HgCd2ZnSe4 (Pmn21) was studied in r2SCAN+rVV10, where its lattice contribution to the thermal conductivity along a at 300 K (Boltzmann transport, r2SCAN functional) equals 1.36 W/m·K, its b-axis lattice thermal conductivity at 300 K from the Boltzmann transport equation with r2SCAN equals 1.18 W/m·K, its lattice contribution to the c-axis thermal conductivity at 300 K from Boltzmann transport theory at the r2SCAN level equals 1.29 W/m·K, its Λ_50 at 300 K (phonon BTE, r2SCAN) equals 36.3 nm, its isotope-pure κ_ph at T = 300 K, averaged over directions (BTE, r2SCAN) equals 1.29 W/m·K and its relative weight of four-phonon processes in the scattering of heat-conducting phonons at 300 K from r2SCAN with van der Waals interactions equals 30 %.
Within r2SCAN+rVV10, Ba₆PdTi₂O₁₁ (Immm) is found to have a computed Kane energy parameter of the lowest vertical band-to-band transition of 0.00 eV.
Within r2SCAN+D4, ordered GeSe₀.₇₅S₀.₂₅ (P1̄) is found to have a vdW-corrected r2SCAN phonon thermal conductivity κ_ph in the direction of best heat conduction at 300 K of 7.0 W/m·K.
Within r²SCAN, SrCu2Ga8 (I4/mmm) is found to have a shear modulus of 32 GPa and an E-modulus of 84 GPa.